{"formula": "InPt2Sc3", "sg": "P4/mmm, no. 123", "xc": "MS1", "energy of formation [eV per atom]": -1.05}
{"formula": "ZnAg3La", "sg": "Cm, no. 8", "xc": "PET-OMat-S (machine-learned potential)", "remark": "without LO-TO splitting", "top optical phonon [cm⁻¹]": 198}
{"formula": "AlZr2Mg", "sg": "P4/mmm, no. 123", "xc": "EAM (force field)", "elastic constant C11 [GPa]": 161.1, "elastic constant C12 [GPa]": 57.88, "elastic constant C13 [GPa]": 77.22, "elastic constant C33 [GPa]": 113.0, "elastic constant C44 [GPa]": 33.88}
{"formula": "AlIn4N5", "sg": "Imm2, no. 44", "case": "+1.2% uniaxial strain along [010]", "xc": "GFN1-xTB (tight binding)", "energy relative to the unstrained cell [meV/atom]": 0.769, "uniaxial stress, positive in tension [GPa]": 1.238}